Task: estimate the rev-vdW-DF2 result for AlH3(N(CH3)3) adsorbed on Al-terminated RuAl(100) precovered with 1.9 chd per nm² (1.61 nm² cell, chd: 1,3-cyclohexadiene) (remark: this method missed its lab check on clean surfaces).
Answer: E$_{ads}$ (negative if bound) -2.29 eV

Task: estimate the ωB97M-V/C-PCM//B3LYP-D4 result for Si–O bond breaking by H2O in the presence of assisting H$_3$PO$_4$ in aqueous solution for Si(CH$_2$NH$_2$)(OH)$_2$–OSiH$_3$, a cluster model of a low-k film or silane monolayer (3 additional explicit water molecules, 1 M etchant, associative mechanism) (remark: this method missed its lab check).
Answer: G(reactant complex) − G(separated reactants) at 25 °C -22.8 kJ/mol, free energy of the Si–O bond-forming transition state TS1 relative to the isolated reactants at 25 °C 14.6 kJ/mol, Gibbs free energy at 25 °C of adduct intermediate Int1 referenced to the infinitely separated reactants 14.4 kJ/mol, free energy of the hydrogen-transfer transition state TS2 with respect to the isolated reactants at 25 °C 29.1 kJ/mol, free energy of intermediate 2 (an adduct) with respect to the isolated reactants at 25 °C 18.9 kJ/mol and free energy of the third transition state (Si-O bond breaking with hydrogen transfer) with respect to the isolated reactants at 25 °C 25.1 kJ/mol

Task: estimate the optB88-vdW on rev-vdW-DF2 geometries result for an ordered monolayer of the phosphonic acid C6H2F5O3P (R-PO(OH)2 → RPO3H* + ½ H2, R = pentafluorophenyl) on pristine Rh(111) (remark: not checked against measurements; a small difference, which magnifies errors).
Answer: ΔE$_{rxn}$ per additional molecule for a coverage change from 2.68 to 3.22 nm⁻² (exothermic if negative) -2.9 eV and ΔE$_{rxn}$ per additional molecule for a coverage change from 3.22 to 4.02 nm⁻² (exothermic if negative) -3.0 eV

Q: What does HSE give for a defect pair of a Si substitutional on Zr and a Ti substitutional on Zr in baddeleyite (ZrO$_2$) (charge -1, spin 1/2, about C1 symmetry, nucleus: O with 1 Ti at 2.01 Å and 2 Zr at 2.08 to 2.12 Å, 2.01 Å from the atom with the most spin)?
A: The smallest-magnitude principal value of the ¹⁷O hyperfine tensor is -0.01 MHz, the intermediate-magnitude principal value of the ¹⁷O hyperfine tensor is 5.39 MHz, the ¹⁷O HFC principal value A$_{ii}$ (greatest in magnitude) is 7.67 MHz and the A$_{iso}$^core(¹⁷O) is -0.36 MHz.

Task: estimate the r2SCAN+rVV10 with HSE06 band edges result for a Cr substitutional on Mg in cubic ordered Mg$_{0.75}$Cd$_{0.25}$Te (No. 215) (ordered phase of the alloy) (remark: spin-orbit coupling matters here, and is left out; less sure for a partly filled d or f shell; a charge may not be stable; the host's gap may be too narrow; this method missed its lab check).
Answer: charge-state transition level (+1/+2) referenced to the VBM 0.03 eV and charge-state transition level (+1/+2) under the CBM 2.73 eV

Task: estimate the HISS result for Se on C's site in C (Fd-3m) (net spin 0 μB at charge +2 and 1 μB at charge +1) (remark: the carrier changes its orbital on the way; such barriers missed their lab check, and real ones can be far lower).
Answer: ΔE$_b$ for e⁻ capture (Marcus), initial charge state +2 1.54 eV

Task: estimate the r2SCAN+rVV10 result for P21/c HfO$_2$ with 6.25% of the cations replaced by Ba and 6.25% by W (fully relaxed, single Hf$_{28}$Ba$_2$W$_2$O$_{64}$ SQS).
Answer: CN_eff(Ba) 6.5, average bond length l$_{av}$ of Ba 2.497 angstrom, CN_eff(Hf) 6.3, average bond length l$_{av}$ of Hf 2.116 angstrom, CN_eff(W) 5.5 and average bond length l$_{av}$ of W 1.912 angstrom

Task: estimate the PBEsol (partly with r2SCAN force constants) + T-matrix and Boltzmann transport result for a Sr substitutional on In in rhombohedral ZnInGaO$_4$ (No. 160) (orientationally averaged, ordered configuration, 1×10²⁰ cm⁻³ defects in the -1 charge state, without scattering by free carriers) (remark: the same calculation in r2SCAN missed its lab check on dopants that give free carriers; the defect's scattering is probably a little low; the real, disordered material conducts heat much less well).
Answer: lattice thermal conductivity at 300 K with defect scattering from force-constant changes only 20.8 W/(m K)

Task: estimate the HSE06-D3(BJ) on r2SCAN+rVV10 geometries result for a ZrSSe (Se-Zr-S from the bottom) on ZrSe$_2$ bilayer midway between AbC AcB and AbC BaC stacking (stacking notation starts at the bottom, capitals mark anions, common in-plane lattice imposed on the layers) (remark: not checked against measurements).
Answer: electrostatic potential step Δφ across the slab (vacuum above minus below) 77.4 mV

Q: What does HSE06 on r2SCAN geometries give for a Zn atom (bonded to 4 O; to 5 O without the defect; 2.99 Å from the defect) at an O vacancy holding one H (charge -1; as H on metal; the missing O was bonded to 2 In and 2 Zn; nearest metals Zn at 1.9 Å, In at 2.2 Å, In at 2.3 Å, Zn at 2.3 Å and Zn at 3.0 Å) in amorphous In-Ga-Zn-O (In:Ga:Zn = 3:1:1) (remark: such values missed their lab check; a learned potential made the glass; it may ionize in a larger cell; metals trap two of the electrons, and in HSE06 such forms are almost never as stable as charge +1)?
A: The ⁶⁷Zn NQCC (C_Q) is -18.6 MHz.

Q: What does r2SCAN+rVV10 with HSE06 band edges give for a Be substitutional on Ge in orthorhombic GeSe?
A: The stable dopant charge state q (the only one) is 0.00 e.

Q: What does r2SCAN+rVV10 give for the etch step XeF2(g) → 2 F (each on 1 Ta) + Xe (on 1 Ta) (XeF2 breaking its Xe-F bond) on bare TaC(100) (1.29 nm² cell) (remark: not checked against measurements; no saddle was found)?
A: The energy barrier from the start of the reaction path is 0.00 eV.

Task: estimate the r2SCAN on HSE06 geometries result for a Fe substitutional on Mg in rock-salt MgO (charge 0, spin 2, about C2h symmetry, nucleus: O with 5 Mg at 2.06 to 2.10 Å and 1 Fe at 2.15 Å, 2.15 Å from the atom with the most spin, mean of 4 alike).
Answer: oxygen-17 quadrupole coupling constant (QCC) -0.79 MHz and site spin magnetisation (Voronoi-cell integration) 0.052 electrons

Q: What does RPBE ΔSCF on r2SCAN+rVV10 geometries give for a surface W atom (bonded to 10 W, and to Br of the adsorbate; level with the adsorbate-free surface's top heavy atom; one of 6 alike) beside reacted Br2 (split into 2 × Br (on W)) on pristine W(110) (θ = 0.88 nm⁻²) (remark: its lab check passed, but had no case like this; other products may be lower)?
A: The W 4f7/2 core-level binding energy relative to E$_F$ (calibrated against one experimental peak) is 31.24 eV and the W 4f7/2 BE shift from the substrate signal is -0.15 eV.

Q: What does r2SCAN+rVV10 give for F-adsorbed HfN(100) (θ = 9.8 F/nm², initially adsorbate-free surface) (periodic surface cell, 0.81 nm² in area) (remark: a rebuilt layer, which a real surface needn't reach; r2SCAN+rVV10's magnetism here may be an artefact)?
A: The mean net atomic charge (Bader) of added F with 2 Hf neighbors is -0.75 e and the mean length of the F-Hf bonds formed by added F with Hf coordination number 2 is 2.087 angstrom.

Q: What does B3LYP-D4/C-PCM with 12 explicit outer waters give for aqueous [Hg(C2H3N3)2(H2O)3]²⁺ (square pyramidal, singlet, ligand bound by 2 ring N, protonated at ring N ×2; ligand, in any protonation state: 1,2,4-triazole)?
A: The mean Hg–N_ring bond distance is 2.116 angstrom, the average Hg–O distance to the coordinated water molecules is 2.636 angstrom, the number of hydrogen bonds donated to outer-sphere water molecules is 8 and the hydrogen-bond number N$_{HB}$ (donor: outer waters, acceptor: solute) is 3.

Task: estimate the TASK on r2SCAN geometries result for orthorhombic MgZnO$_2$ (Pmc2₁) doped with Nb at 3.12% of the Mg sites, i.e. 6.6×10²⁰ Nb per cm³ (periodically doped ordered alloy, neutral impurities, r2SCAN cell parameters from before doping, excluding SOC) (remark: not checked against measurements).
Answer: net magnetic moment per dopant 2.03 Bohr magnetons, local magnetic moment of Nb 1.58 Bohr magnetons and spin moment on the atoms adjacent to Nb 0.01 Bohr magnetons

Q: What does r²SCAN give for a Ga atom (bonded to 4 O; 3.55 Å from the defect) at an O vacancy holding two H (charge +2; as one H on metal and a hydroxyl; the missing O was bonded to 3 Ga; nearest metals Ga at 1.7 Å, Ga at 2.1 Å, Ga at 2.9 Å, Ga at 3.3 Å and Ga at 3.4 Å) in non-crystalline Ga$_2$O$_3$ (remark: not checked against measurements; a learned potential made the glass; without the cell's charged background, about 0.2 eV higher per unit of positive charge; with the core hole its sign may differ)?
A: The Ga 1s binding energy shift in the initial-state approximation, relative to the Ga mean in the pristine film is 0.47 eV and the change in the atom's initial-state Ga 1s binding energy on introducing the defect is 0.06 eV.

Task: estimate the r2SCAN on r2SCAN+rVV10 geometries result for an O atom (bonded to C, and to Al of the surface) of intact adsorbed hexafluoroacetylacetone (enol) on bare (10$\bar{1}$0) face of AlN (θ = 1.08 nm⁻²) (remark: at best metastable, as a reacted form is lower).
Answer: initial-state Bader charge of O (no core hole) -1.33 e, QTAIM charge of O in the presence of the core hole, including the hole's charge -0.77 e and Bader electron gain ΔN of the adsorbate in response to core ionization (overestimates the transferred charge) 0.19

Task: estimate the HSE result for a defect pair of a La substitutional on Hf and a Li interstitial defect in monoclinic HfO$_2$ (No. 14) (charge +1, spin 1/2, about C1 symmetry, nucleus: O with 1 O at 2.13 Å and 4 Hf at 2.18 to 2.73 Å, with the most spin).
Answer: ¹⁷O isotropic hyperfine coupling constant -70.8 MHz, anisotropic ¹⁷O hyperfine coupling constant b (A∥ = a + 2b) -95.5 MHz, oxygen-17 quadrupole coupling constant (QCC) -9.23 MHz, η$_Q$ 0.12, site spin magnetisation (Voronoi-cell integration) 0.587 electrons and atomic s spin population ρ$_s$ (PAW sphere) 0.013 electrons

Task: estimate the DD-r2SCAN result for an oxygen–zirconium divacancy in ordered Hf$_{0.5}$Zr$_{0.5}$O$_2$ (No. 7) (O site, CN = 2 Hf + 1 Zr, ⟨d⟩ = 2.11 Å, M = 0 μB (q = +2) and 1 μB (q = +1), metastable geometry for q = +2) (remark: a lower electronic state was found; such values missed their lab check).
Answer: lattice relaxation energy in charge state +2, starting from the relaxed structure of charge state +1 1.27 eV and lattice relaxation energy in charge state +1, starting from the relaxed structure of charge state +2 5.33 eV

Task: estimate the r2SCAN+rVV10 result for the band of the twist of SiH2 bonded to two Si (one mode per cell) at the reacting site before the step H* + H* → H2(g) (with both atoms from the first of two neighbouring top atoms that aren't dimerised (SiH-H and GeH-H); each site atom also has an outer H) on H-covered Si(001)-2×1 (2.4 nm² cell) (remark: not checked against measurements).
Answer: surface-normal component of the infrared intensity per cell 0.0 km/mol

Q: What does ωB97M-V/SMD//B3LYP-D4 with 12 explicit outer waters plus a DLPNO-CCSD(T) correction found without them give for the aqueous-phase conversion of [Pt(CH$_3$N$_5$)(OH)(H$_2$O)$_2$]⁺ to [Pt(CH$_2$N$_5$)(OH)(H$_2$O)$_2$] with release of H⁺ (ligand, in any protonation state: 5-aminotetrazolate) (remark: the same calculation in ωB97M-V/SMD missed its lab check; the method's mean absolute error on like measurements is 1.9 log units)?
A: The dissociation constant (pKa, 25 °C) is 2.7.

Q: What does HSE06 on r2SCAN geometries give for a Zn atom (bonded to 6 O; to 5 O without the defect; 3.01 Å from the defect) at interstitial H (charge -1; as a hydroxyl; nearest metals Zn at 2.4 Å, Zn at 2.6 Å, Ga at 2.7 Å, In at 2.7 Å and In at 3.0 Å) in amorphous In-Ga-Zn-O (In:Ga:Zn = 3:2:1) (remark: such values missed their lab check; a learned potential made the glass; metals trap two of the electrons, and in HSE06 such forms are almost never as stable as charge +1; includes a lasting rearrangement of the glass)?
A: The ⁶⁷Zn NQCC (C_Q) is 13.7 MHz.

Task: estimate the RPBE on rescaled r2SCAN geometries result for a single O atom inserted into amorphous Ni$_{55}$W$_{45}$ (in one cell, at the highest saddle of the easiest endless path, with nearby atoms Ni 1.85, W 2.04, W 2.05, W 2.07, Ni 2.14, W 2.49 Å away, without zero-point energy) (remark: not checked against measurements; for H in metallic glasses such barriers are mostly above the measured ones; a learned potential made the glass).
Answer: permeation activation energy (per atom, referenced to gas-phase triplet O$_2$) 0.07 eV

Q: What does r2SCAN+rVV10//rev-vdW-DF2 give for SiH$_2$Cl$_2$ on the CH$_3$O-modified NbSi$_2$(10$\bar{1}$2) slab (silicon termination, initial CH$_3$O surface density 7.8 per nm²) (slab area 1.53 × 10⁻¹⁴ cm² per cell) (remark: the same calculation in rev-vdW-DF2 missed its lab check on clean surfaces; the surface itself rearranges; an adsorbed state may be short-lived; it may split as it lands)?
A: The E$_{ads}$ (negative if bound) is -0.29 eV.

Q: What does HSE06 on r2SCAN geometries give for MgZnO$_2$ (Pmc21) with 6.25% of the Zn sites occupied by W (1.3×10²¹ cm⁻³) (ordered alloy, periodic array of neutral dopants, at the undoped r2SCAN lattice, site symmetry 1, no spin-orbit coupling) (remark: not checked against measurements; another form is close in energy, and other methods may prefer it)?
A: The calculated Ē(third-lowest majority-spin in-gap impurity band) − E$_{VBM}$ is 2.74 eV, the calculated bottom of the third-lowest majority-spin impurity band in the gap (above the valence band edge) is 2.73 eV, the calculated top of the third-lowest majority-spin impurity band in the gap (above the valence band edge) is 2.75 eV, the f$_{occ}$ of the third-lowest majority-spin impurity band in the gap is 100 %, the share on W of the third-lowest majority-spin impurity band in the gap is 69 % and the share on W's neighbors of the third-lowest majority-spin impurity band in the gap is 17 %.

Task: estimate the r²SCAN result for diffusion of the pair of substitutional S and a vacancy on Sc sites along the Σ5 (210)[001] symmetric tilt grain boundary in L12 Al3Sc (remark: not checked against measurements; a path might leave an antisite behind; may depend on the cell's width; a lower path may exist).
Answer: activation energy for migration along [001] 1.70 eV, minimum migration barrier over directions, relative to the bulk value -1.52 eV and migration barrier in the easiest direction minus the bulk's, plus the segregation energy -2.84 eV

Task: estimate the B3LYP-D4/C-PCM with no outer waters result for [TeO$_2$F$_2$]²⁻ in aqueous solution (sawhorse structure, 2S + 1 = 1).
Answer: zero-point vibrational energy (ZPVE) 18.6 kJ/mol and ligancy of Te 4

Task: estimate the r²SCAN result for a Fe substitutional on Ti in tetragonal TiTaN$_2$ (No. 141) (ordered phase of the alloy) (remark: not checked against measurements).
Answer: Fe impurity formation energy, referenced to bulk Fe and bulk Ti 3.12 eV

Task: estimate the LAK on r2SCAN geometries result for a Zn atom (bonded to 4 O and 1 H; to 4 O without the defect; 2.10 Å from the defect) at an O vacancy with one H 2.6 Å away (charge -1; as H on metal; the missing O was bonded to 1 In, 1 Ga and 2 Zn; the metals nearest to the vacant site are Ga at 1.6 Å, In at 1.7 Å, Zn at 2.2 Å, Zn at 2.3 Å and Zn at 3.6 Å) in amorphous In-Ga-Zn-O (In:Ga:Zn = 2:1:1) (remark: such values missed their lab check; a learned potential made the glass; metals trap two of the electrons, and in HSE06 such forms are almost never as stable as charge +1).
Answer: ⁶⁷Zn NQCC (C_Q) -21.4 MHz

Q: What does r2SCAN+rVV10 with HSE06 band edges give for Co on Mo's site in 2H-MoSe2 (P63/mmc) (remark: this method missed its lab check)?
A: The highest thermodynamically stable charge state is 1 e and the lowest stable defect charge state is -2 e.